When GeSn4S2Te3 [I4/mmm] is calculated with GGA-PBEsol, the formation energy is -0.25 eV per atom.
We ran PET-MAD-S 1.6+D3(BJ) (machine-learned potential) on C5H5BrIN [P21/m] and found that its formation energy is -0.12 eV per atom.
When ScTi4Tl5 [P4/mmm] is calculated with r²SCAN (remark: doubtful: it includes the strain energy of another functional's geometry), the formation energy is -0.04 eV per atom.
When Ti5Co4Al [P4/mmm] is calculated with r²SCAN (remark: doubtful: it relaxed to a cell whose proportions differ from the given one's by over 8%), the formation energy is -0.42 eV per atom.
We ran GGA-PBEsol on BePb2SnTe4 [P2/m] and found that its formation energy is -0.16 eV per atom.
When ZnCdSn2O6 [R3] is calculated with PBEsol+D3(BJ) (remark: doubtful: it includes the strain energy of another functional's geometry), the formation energy is -1.60 eV per atom.
We ran PET-OMAD-S (machine-learned potential) on Au2SiS2Se [Imm2] and found that its formation energy is -0.12 eV per atom.
We ran r²SCAN on Au6In2Ag [C2/m] and found that its formation energy is -0.12 eV per atom.
When W3Nb3Pt2 [Pmm2] is calculated with HSE, the formation energy is -0.21 eV per atom.
We ran MACE-MPA-0 (machine-learned potential) on Zr4RhCo3 [P4/mmm] and found that its formation energy is -0.40 eV per atom.
We ran HSE on Ti2V2C3 [R-3m] and found that its formation energy is -0.67 eV per atom.
We ran GGA-PBEsol on Ca2SbH [P4/nmm] and found that its formation energy is -0.93 eV per atom.
When MoCu8 [I4/mmm] is calculated with PET-OMat-S (machine-learned potential) (remark: doubtful: the cells may differ in a second way, such as a distortion that only some of them made, so their differences needn't come from the stated change), the formation energy is 0.17 eV per atom.
When Y5NiS4 [I4/m] is calculated with MACE-MPA-0 (machine-learned potential), the formation energy is -1.68 eV per atom.
We ran SevenNet-0 (machine-learned potential) on Ta3Ni [Pm-3n] and found that its formation energy is -0.06 eV per atom.
We ran HSE on NbVPd6 [P-6m2] (remark: doubtful: it includes the strain energy of another functional's geometry) and found that its formation energy is -0.50 eV per atom.
When TiMo [C2/m] is calculated with vdW-DF, the formation energy is -0.13 eV per atom.
When Sb2Ga2P3As [P3m1] is calculated with r²SCAN, the formation energy is -0.04 eV per atom.
When Ag8Sn2Sb [C2/m] is calculated with MS0 (remark: doubtful: it includes the strain energy of another functional's geometry), the formation energy is 0.05 eV per atom.
We ran optB88-vdW on PbWO3 [Cmmm] (remark: doubtful: it includes the strain energy of another functional's geometry) and found that its formation energy is -1.84 eV per atom.
We ran r2SCAN+rVV10 on Mo2Ru3Ni3 [P-6m2] (remark: doubtful: it includes the strain energy of another functional's geometry) and found that its formation energy is -0.02 eV per atom.
We ran SCAN on KSrHfNbO6 [F-43m] and found that its formation energy is -3.31 eV per atom.
When GaAl2Sb3 [P3m1] (P3m1 order with 33% unlike pairs) is calculated with DFT-LDA (remark: doubtful: it includes the strain energy of another functional's geometry), the formation energy is -0.13 eV per atom.
We ran r2SCAN+D3(BJ) on C2H9N4O4Sb [Cc] and found that its formation energy is -0.66 eV per atom.
When Ti15Cd6Bi2As [Fmmm] is calculated with r²SCAN, the formation energy is -0.15 eV per atom.
We ran PET-OMat-S+D3(BJ) (machine-learned potential) on Y2In2SeS5 [Cm] and found that its formation energy is -1.36 eV per atom.
When A15 V3Pt is calculated with HSE, the formation energy is -0.53 eV per atom.
We ran GGA-PBEsol on LiCd2GaTe4 [I-42m] and found that its formation energy is -0.49 eV per atom.
We ran MACE-MPA-0 (machine-learned potential) on PdAu6Al [P4/mmm] and found that its formation energy is -0.15 eV per atom.
We ran GGA-PBEsol on VFeCoPd [Pmmm] (remark: doubtful) and found that its formation energy is -0.15 eV per atom.
When Ta4RhIn [I422] is calculated with optB86b-vdW, the formation energy is 0.14 eV per atom.
When TiCoNiZn [F-43m] is calculated with MS2 (remark: doubtful: it includes the strain energy of another functional's geometry), the formation energy is -0.36 eV per atom.